First-principles data

Compound	Symmetry	Case	Functional	Bader charge of Ar [e]	Bader volume of Ar [Å³]
ZrN	Fm-3m	interstitial Ar, most stable site, Ar takes a site of N and pushes that atom out, Ar next to 4 N and 6 Zr, host N displaced off the lattice sites	DFT-r2SCAN	-0.29	14.2
rhodium silicide	#62	Ar hopping between interstitial positions, at rest: Ar in a Si site, Si expelled, highest 3D-diffusion saddle, Ar neighbours 3 Rh, 3 Si, host Rh and Si off lattice sites	DFT-r2SCAN	-0.12	14.4
AlMo$_{3}$	#223	V_Al–Ar complex, argon with 12 Mo in its first coordination shell	DFT-r2SCAN	-0.33	14.1